DFT-PBEsol predicts that Ti diffusion along the coincidence interface of Ru(0001) with Ti-terminated TiN(111) (near-coincidence 16:13 cell, rotated through 13.9°, TiN layer under 0.3% and 0.3% in-plane strain) (remark: the same calculation in r2SCAN missed its lab check; an idealized interface) has an energy of the substitutional Ti above the most stable state of Ti there of 0.00 eV and an energy of the pair of substitutional Ti and a vacancy on Ru sites above the most stable state of Ti there of 1.75 eV.